- WCr3(110) (Fm-3m), 4.1 Å film: PBEsol mean NN distance 2.303 Å, geometric slab thickness excluding atomic radii 2.126 Å, closest atom–atom distance 2.265 Å
- Ti6Bi2N, (0001) slab, about 14 Å thick (on the ordered crystal's own axes), with As for the outermost Bi: PBEsol mean NN distance 2.235 Å, thickness between the outermost atoms 11.92 Å, distance from a substituent to the closest unsubstituted atom of the slab 2.833 Å